Simulation summary

crystal; space group; functional; remark; result
tetragonal Y₃Pd₁₂Sb; #123; r2SCAN; -; "closest Pd–Pd contact distance 2.80 angstrom; shortest Pd–Sb distance 2.80 angstrom; shortest Y–Pd distance 2.86 angstrom"
tetragonal Cs₂Hg₂GeBr₄; #139; r²SCAN+rVV10; -; "n-type DOS effective mass 0.61 m_0; effective density of states in the conduction band at 300 K 1.2e+19 per cm³; gap to the next-higher conduction band 2.69 eV; effective mass of holes 0.24 m_0; valence band DOS mass 0.45 m_0; effective valence band density of states (300 K) 7.6e+18 per cm³"
hexagonal TiZn₃; #194; r2SCAN; -; "plasma frequency ω_p 3.72 eV; √⟨v_F²⟩ 4.01 ×10⁵ m/s; interconnect figure of merit ρλ 16.1 ×10⁻¹⁶ Ω m²; ω_p,min 3.70 eV; maximum Drude plasma frequency 3.73 eV; ρ_0λ along the best axis 13.7 ×10⁻¹⁶ Ω m²"
orthorhombic Sr₂AlGe₃; #62; r2SCAN; metallic, and in good metals electrons carry most of the heat; "B/G ratio 1.52; P-wave velocity V_P 4.48 km s⁻¹; S-wave velocity V_S 2.66 km s⁻¹; average elastic wave velocity v_m 2.94 km s⁻¹; θ_D 297 K; theoretical minimum κ_L 0.63 W m-1 K-1"